Experiment gives SiC (F-43m) a longitudinal speed of sound of 11.2 km/s (cubic) and a Debye temperature of 1200 K (3C). Experiment gives SiC (phase not stated) a transverse speed of sound of 7.57 km/s (typical polycrystalline ceramic, density 3.16 g/cm3). At the PBE+D3 level, 3C-carborundum (F-43m, cubic) shows a polycrystalline longitudinal elastic wave velocity vl of 12.20 km s⁻¹, a transverse wave speed cT in a polycrystalline solid of 7.791 km s⁻¹ and a θD^el of 1169 K.

According to LDA, ordered Si0.5Ge0.125Sn0.375 (Cm, monoclinic) (remark: doubtful: it includes the strain energy of another functional's geometry) has a heat of formation of 0.14 eV per atom.

According to PBEsol, Zr5CuSn3 intermetallic (P63/mcm, hexagonal) has a volume per atom of 20.4 Å³/atom.

According to PBEsol, NiAg3 intermetallic (P4/mmm, tetragonal) has a heat of formation of 0.14 eV per atom.